Computed values

rutile cell of 8 TiO₂ formula units with 2 Ti replaced with Sc and 1 O atom removed, lowest arrangement found, (110) film clamped to the lattice of RuO2, space group Imm2, the ideal rutile cell's axes a ≤ b; LDA (remark: the same calculation in PBEsol on the r2SCAN+rVV10 structure missed its lab check; for one orientation of the dopants); optical permittivity along a: 5.76; optical permittivity along b: 5.76; optical permittivity along c: 6.37
formation of Hhfac* and OH* from hfac* and H₂O* on Ru(0001), Hhfac: hexafluoroacetylacetone (enol), hfac: hexafluoroacetylacetonate; r²SCAN+rVV10//rev-vdW-DF2 (remark: the same calculation in rev-vdW-DF2 missed its lab check; a lower minimum lies just before the saddle); activation barrier from the separately adsorbed reactants: 0.14 eV
bare (0001) surface of α-Al₂O₃, surface Al atom (bonded to 5 O; 0.7 Å below the adsorbate-free surface's top heavy atom) beside reacted AlEt3 (split into C2H5Al (on O) and 2 × C2H5 (on Al)), 0.73 nm⁻² coverage; r²SCAN ΔSCF on r²SCAN+rVV10 geometries (remark: its lab check passed, but had no case like this; its calibration, in a metal, may not carry over; other products may be lower); core-level Al 2p3/2 binding energy (from the vacuum level of the adsorbate-free surface, calibrated to one measured line): 78.68 eV
β-Si3N4(0001) with 6.0 NH2 and 6.0 NH per nm², band of the symmetric Si-C stretch of CH3 bonded to Si (mixed with the Si-N stretch of N bonded to two C and Si; one mode per cell) at the reacting site after the step N-H* + SiMe2(NMe2)2 → N-SiMe2(NMe2)* + HNMe2, 1.5 nm² cell; rev-vdW-DF2 (remark: not checked against measurements; the product may have lower forms); infrared intensity (per cell, field normal to the surface): 1.2 km/mol
bare Si(001)-(2×1) surface, biaxial strain +3.0%, reaction Ge (second layer) + Si (top layer) → Ge (top layer) + Si (second layer) (direct exchange between the top two layers; the two bonded atoms swap places directly, with no adatom or vacancy to help), 2.51 nm² supercell; transition-state theory on r²SCAN+rVV10 (remark: not checked against measurements; a bare dimer is flat rather than buckled in some state; a higher saddle may lie on the way; a structure isn't fully relaxed; on this stretched face a flat dimer may be lower; other bonds change too); log10 of the rate constant of crossing the barrier in s⁻¹ (400 °C): 0.4; log10 of the rate constant of crossing the barrier in s⁻¹ (600 °C): 3.4; log10 of the rate constant of crossing the barrier in s⁻¹ (800 °C): 5.3; log10 of the rate constant of crossing the barrier in s⁻¹ (1000 °C): 6.6
a free-standing (100) film of 8 cation layers cut from tetragonal (P42/nmc) ZrO2, indexed on a 3.6 × 3.6 × 5.2 Å cell, with 3 × (O replaced by 2 F) on each face per 37 Å² cell; r²SCAN+rVV10 (remark: not checked against measurements; it may have no barrier to the lower form; only metastable); spacing between cation layers 7 and 8 (counted from the face with the higher vacuum level): 1.719 Å
polar Pca2₁ phase of HfO₂ with 3.12 cat.% La and 3.12 cat.% Nb, 0 GPa, one Hf₃₀LaNbO₆₄ quasirandom supercell, spatially uniform +P to −P switching, cross-plane oxygen motion through Pbcm; r²SCAN+rVV10 (remark: this method missed its lab check; real films switch at far lower fields); intrinsic coercive field from the path's steepest slope (forward): 17.8 MV/cm; intrinsic coercive field from the path's steepest slope (backward): 18.2 MV/cm
shorted SrRuO₃(001)/PbTiO₃(001)/SrRuO₃(001) MFM stack (tetragonal P4mm ferroelectric, RuO₂ electrode termination), 17-cation-layer film, PbO termination, SrRuO₃ (cubic perovskite) strained to the film lattice, abrupt monodomain model; TASK on r²SCAN+rVV10 geometries (remark: not checked against measurements; a band edge is near the Fermi level in r2SCAN+rVV10, so carriers may spill into the film); out-of-plane electric field in the film (negative if it opposes the polarization): -4.6 MV/cm
Si (Fd3̄m), Si_i at the interstitial-type Frank partial, Burgers vector 1/3⟨111⟩, line along ⟨110⟩, fault plane (111), core structure: 5/7 ring, with every atom fourfold, one defect per 15.4 Å of line; dielectric-dependent r²SCAN hybrid on r²SCAN geometries (remark: the same calculation in r2SCAN missed its lab check); binding energy to the dislocation (positive if they attract, Fermi level at mid-gap, charge 0 at the core and +2 in the bulk): 2.92 eV
reaction Rh(C2H4)2(Cp)* → Rh(C2H4)2* + (Cp)* on Rh(111) precovered with 12.7 H per nm², supercell area of 1.57 nm²; harmonic transition-state theory on RPBE//rev-vdW-DF2 (remark: DFT didn't follow the whole path; the saddle is mainly another motion than the bond's breaking; may be too fast, as any rise to the separated fragments isn't counted; the reactant is unbound in this method, so this means little); log10 of the forward rate constant in s⁻¹ (200 °C): 6.3; log10 of the forward rate constant in s⁻¹ (300 °C): 7.4; log10 of the forward rate constant in s⁻¹ (400 °C): 8.1
amorphous Ga-Zn mixed oxide with a molar Ga-to-Zn ratio of 5:1, O atom (bonded to 3 Ga; 3.74 Å from the defect) at interstitial H (charge -1; as a hydroxyl; nearest metals Ga at 2.4 Å, Ga at 2.6 Å, Ga at 2.6 Å, Ga at 2.8 Å and Zn at 2.8 Å); LAK on r²SCAN geometries (remark: such values missed their lab check; a learned potential made the glass; it may ionize in a larger cell; metals trap two of the electrons, and in HSE06 such forms are almost never as stable as charge +1; includes a lasting rearrangement of the glass); quadrupole coupling C_Q of ¹⁷O: 5.86 MHz
α-cristobalite SiO2(101) with 4.9 NH2 per nm², etch step (*O)3Si(NH2) + HF(g) + NH3(g) → (*O)2SiF(NH2) + *OH + NH3(g) (HF breaking the Si-O back bond, with NH3 as the proton's relay), cell area 1.63 nm²; HSE06-D3(BJ)//r²SCAN+rVV10 (remark: not checked against measurements; a better way to the gas may need less; the surface is metastable, as it has a lower form); desorption energy of the gaseous product: 0.38 eV
face-centered cubic Ag, substitutional niobium atom (Nb_Ag); PBEsol (remark: this method missed its lab check); isotropic principal value of the elastic dipole (positive if it expands the crystal): 1.1 eV
gas-phase reaction HCOOH → H2O + CO; CCSD(T)//PBE0-D3(BJ) (remark: the same calculation in ωB97M-V missed its lab check on main-group barriers); activation enthalpy at 298 K (one step): 279.4 kJ/mol
clean (111) facet of Cu, reaction MoCl5 → MoCl4* + Cl* at a full inhibitor layer of acetic acid (bound by AcOH → C2H3O2* + ½ H2; 6.7 per nm²), surface cell area 1.48 nm²; optB88-vdW//r²SCAN+rVV10 (remark: not checked against measurements; the inhibitors move aside, over an unknown barrier); transition-state energy (relative to the separated reactants): 0.21 eV; shift of the transition-state energy by the inhibitor (inhibited less uninhibited surface, each at its best site): 2.65 eV; reaction energy (from the separated reactants to the adsorbed products): -0.91 eV
the gas-phase ligand exchange MoO2Br2 + Si2H6 → MoH(O)2Br + SiH3SiH2Br; PBE0-D3(BJ)//ωB97X-D3(BJ) (remark: not checked against measurements); activation enthalpy at 298 K (from separated reactants, singlet path): 98.6 kJ/mol
polar orthorhombic (Pca21) HfO2 with Al on 12.5% of the cation sites, Ge on 6.25% of the cation sites and compensating vacancies on 3.12% of the O sites, stress-free, one quasi-random Hf26Al4Ge2O62 cell; r2SCAN (remark: not checked against measurements; the polar phase is strongly distorted); lattice constant a: 5.237 Å; lattice constant b: 4.991 Å; lattice constant c: 5.005 Å
HfCp2Cl2 adsorbed on TiN(111), with a full layer of O in the places of the next N, and H on one O in three, adsorbed as the whole molecule, 1.08 per square nanometre; r²SCAN+rVV10 (remark: not checked against measurements; an idealized termination); adsorption energy (negative if bound): -1.08 eV
a-InGaZnO₄ (low density, 5.24 g/cc), Zn atom (bonded to 4 O; 3.02 Å from the defect) at an O vacancy holding one H (charge -1; as H on metal; the missing O was bonded to 2 Ga and 1 Zn; nearest metals Ga at 1.4 Å, Ga at 1.4 Å, Zn at 1.9 Å, Ga at 3.8 Å and In at 3.8 Å); r2SCAN (remark: such values missed their lab check; a learned potential made the glass; metals trap two of the electrons, and in HSE06 such forms are almost never as stable as charge +1; the sign means little, as η is near 1); quadrupole coupling C_Q of ⁶⁷Zn: 24.0 MHz; field-gradient asymmetry η: 0.91
gas-phase reaction InMe2(NEt2) → InHMe2 + EtN=CHMe; transition-state theory on ωB97M(2)//PBE0-D3(BJ) (remark: not checked against measurements); log10 of the high-pressure rate constant in s⁻¹ (200 °C): -1.3; log10 of the high-pressure rate constant in s⁻¹ (300 °C): 1.3; log10 of the high-pressure rate constant in s⁻¹ (400 °C): 3.1
the gas-phase reaction VI → V + I; ωB97M(2)//PBE0-D3(BJ) (remark: a ground state's spin is unsure); bond dissociation enthalpy at 298 K: 286.2 kJ/mol
TiN(001)/m-HfO₂(010)/TiN(001) stack, O atom (bonded to 4 Hf at 2.18 to 2.65 Å; 2.1 Å from the defect's centre; 3.8 Å into the monoclinic HfO2(010) from the electrode's outer plane) at interstitial H (1.7 Å into the monoclinic HfO2(010) from the electrode's outer plane) in a stack; r²SCAN ΔSCF (remark: atoms' shifts narrowly missed their lab check; one small model of the interface; the stack has a lower, rebuilt form; includes a wider rearrangement of the stack; atoms move off their sites; the shift's zero is unsure by a few tenths of an eV); core-level O 1s binding-energy shift (relative to the mean line 3 to 5.5 Å from the metal in the monoclinic HfO2(010) without the defect): -0.48 eV
Bi-doped, O-deficient anatase TiO₂ (2 Bi_Ti + 1 V_O in 12 f.u.), lowest-energy arrangement identified, zero stress, space group P1, ideal anatase setting with a ≤ b, monodomain, clamped (constant-strain) response at 0 K; LDA (remark: the same calculation in r2SCAN+rVV10 missed its lab check; the anatase cell is partly reconstructed); mean static permittivity: 27.2; static permittivity along a: 27.5; static permittivity along b: 29.6; static permittivity along c: 24.6
uncovered (111) face of aluminum, surface Al atom (bonded to 9 Al, and to P of the adsorbate; 0.2 Å above the adsorbate-free surface's top heavy atom) beside intact adsorbed PH3, 0.91 nm⁻² coverage; RPBE ΔSCF on r²SCAN+rVV10 geometries (remark: its lab check passed, but had no case like this); core-level Al 2p3/2 binding energy (from the Fermi level, calibrated to one measured line): 72.94 eV; core-level Al 2p3/2 binding-energy shift (relative to the substrate's own line): 0.30 eV